Simulation summary

PET-MAD-S 1.6+D3(BJ) (machine-learned potential) run on C10H4N4S4 [P21/c] finished: formation energy per atom = 0.1 eV atom⁻¹
DD-RSH-CAM run on C3H6N8 [P-1, #2] finished: calculated electronic band gap = 7.1 eV
AK13 run on C6H6In2F2O4 [P-1, #2], external pressure of 2 GPa finished: hole conductivity effective mass (directional harmonic mean) = 2.564 m0
r2SCAN meta-GGA run on CoVSi [Pnma, #62] finished: calculated electronic band gap = 0.0 eV
r2SCAN meta-GGA run on Fe5V [Cmmm, #65] (remark: doubtful) finished: magnetic moment = 1.7 Bohr magnetons per atom
MS1 run on CrAgRb2I6 [P-3m1, #164] (remark: doubtful: it includes the strain energy of another functional's geometry) finished: formation energy per atom = -1.0 eV atom⁻¹
DFT-LDA run on Mg2SnF6 [P-62m, #189], +0.5% [0001] uniaxial strain finished: average volume per atom = 13 Å3/atom
SOGGA run on Pb2S3 [P21/c] (remark: doubtful: it includes the strain energy of another functional's geometry) finished: formation energy per atom = -0.2 eV atom⁻¹